Calculated properties

r²SCAN predicts that Sr2PtSn6 (Amm2) has a states at the Fermi level per eV per atom of its element (Sr 4d) of 0.36, a states at the Fermi level per eV per atom of its element (Pt 5d) of 0.22, a states at the Fermi level per eV per atom of its element (Sn 5s) of 0.031 and a states at the Fermi level per eV per atom of its element (Sn 5p) of 0.35.
r²SCAN gives orthorhombic Y$_2$RhAs (yttrium rhodium arsenide) (#38) a mean Bader charge (Y) of 1.67 e, a mean Bader charge (Rh) of -1.69 e and a mean Bader charge (As) of -1.65 e.
r²SCAN predicts that orthorhombic Hf (hafnium metal) (#42) has an absorption of a small sphere in water (400 to 700 nm) of 15 μm²/μm³ and an absorption of a small sphere in water (700 to 1350 nm) of 5.2 μm²/μm³.
r²SCAN gives monoclinic Sr$_2$CaAmO$_6$ (strontium calcium americium oxide) (#14) a magnetisation of 0.23 T.
r²SCAN predicts that monoclinic Ti$_3$Ni$_4$P$_4$ (titanium nickel phosphide) (#6) has a formation energy of -1.0 eV per atom.
r²SCAN predicts that monoclinic Ag3 O12 P3 Tl2 (#15) has a distance to the next valence band of 0.00 eV.
r²SCAN gives triclinic BaN$_4$ (barium nitride) (#2) an interband ε2 (3 eV) of 0.67 and an interband ε2 (5 eV) of 1.1.
r²SCAN predicts that A15 trichromium silicide has an absorption of a small sphere in water (400 to 700 nm) of 8.6 μm²/μm³ and an absorption of a small sphere in water (700 to 1350 nm) of 3.1 μm²/μm³.